{"formula": "Ga2AlP2As", "sg": "P3m1, trigonal", "xc": "GFN1-xTB (tight binding)", "compression modulus [GPa]": 66}
{"formula": "ErCoIn4", "sg": "Pmma, orthorhombic", "xc": "PBE", "average volume per atom [Å3/atom]": 22}
{"formula": "RhGe", "sg": "Pnma", "case": "+3.6% shear strain between [001] and [010]", "xc": "PET-OMAD-S (machine-learned potential)", "strain energy E_s [meV/atom]": 4.022, "shear stress [GPa]": 2.459}
{"formula": "CsSnClI2", "sg": "Pmmm, orthorhombic", "xc": "PBE", "polycrystalline transverse sound velocity [km/s]": 1.175, "Debye temperature (elastic) [K]": 111.2}
{"formula": "GaSb3Se4Te2", "sg": "R3m, rhombohedral", "xc": "LDA", "calculated bandgap energy [eV]": 0.0}
{"formula": "HfNiSb", "sg": "Pnma, orthorhombic", "xc": "PBE", "formation energy per atom [eV/atom]": -0.5}
{"formula": "Ru4CoNiAl6", "sg": "Cmmm, orthorhombic", "xc": "PBEsol", "distance from nickel to the furthest atom in its first coordination sphere [Å]": 2.993}
{"formula": "B2 NiAl", "sg": "Pm-3m, cubic", "xc": "MS2", "compression modulus [GPa]": 179, "experiment": "bulk modulus 166 GPa"}
{"formula": "Ba2CuSe3", "sg": "P-6", "case": "at 1.5 GPa", "xc": "r2SCAN", "average volume per atom [Å3/atom]": 37}
{"formula": "SrAl2TiO6", "sg": "I-42m", "xc": "PBEsol+U", "average volume per atom [Å3/atom]": 10}
{"formula": "LiYAgP2", "sg": "Pmmm, orthorhombic", "case": "[010] axis strained by +2%, remaining dimensions unchanged", "xc": "optB88-vdW", "calculated bandgap energy [eV]": 0.0}
{"formula": "ZrTe2", "sg": "P63/mmc, hexagonal", "xc": "HSE03", "calculated bandgap energy [eV]": 0.0}
{"formula": "W2AuAl5", "sg": "P4/mmm", "case": "+1.5% biaxial strain in the (001) plane", "xc": "PBE", "strain energy E_s [meV/atom]": 7.308, "avg. in-plane stress (+ = tension) [GPa]": 4.890}
{"formula": "ScGe2SbS5", "sg": "P3m1, trigonal", "xc": "LDA", "elastic stiffness c13 [GPa]": 30.25, "elastic stiffness c33 [GPa]": 86.02, "elastic stiffness c44 [GPa]": 34.22, "isotropic Poisson ratio (VRH)": 0.238}
{"formula": "Pb3MgSnS5", "sg": "I4mm, tetragonal", "case": "under biaxial strain of +2% in the (100) plane", "xc": "LDA", "remark": "doubtful: the gap is so narrow that the bands may be crossed or inverted", "calculated E_g (direct) [eV]": 0.224}
{"formula": "InGaO3", "sg": "R-3, rhombohedral", "case": "under biaxial strain of -2% in the (0001) plane", "xc": "PBE", "strain energy E_s [meV/atom]": 10.60, "avg. in-plane stress (+ = tension) [GPa]": -7.468}